Formula, Space group, Method, Result
ZrSnTe₄, Cmc2₁, "strained cells' levels (r2SCAN, without spin-orbit coupling)", deformation potential E_def of the valence band 0.9 eV
KNb₄O₄F₂, P4/mmm, r2SCAN, transport spin polarisation P_t (negative for minority spin) 0.00 %; smallest principal value of the plasma frequency tensor 0.51 eV; intraband plasma frequency maximised over crystal directions 3.73 eV; ρ_0λ 29.3 10⁻¹⁶ Ω m²; best-axis ρλ product 19.7 10⁻¹⁶ Ω m²; product of bulk resistivity and mean free path along the least favourable axis 856.7 10⁻¹⁶ Ω m²
Y₃CuGeSe₇, P6₃, r2SCAN, calculated minimum direct band gap 1.48 eV
Ca₃ZnO (100), Cmcm, r2SCAN, E_surf 0.53 J m⁻²
chalcopyrite CdSiAs₂, -, r2SCAN, total (electronic + ionic) dielectric constant 13.8
SrPd₃P₂, C2/m, r2SCAN, volume per atom 17.4 Å³/atom
Pt₅AgP, P4/mmm, r2SCAN, volume per atom 15.6 Å³/atom
NiCu₇, R3̄m, r2SCAN, "photon-energy span of the hyperbolic band 0.00 eV; C* 7; CIELAB L* 85; a* 0.00; b* color value (+ yellow, − blue) 7; lowest plasma energy E_p over electric-field directions 7.10 eV"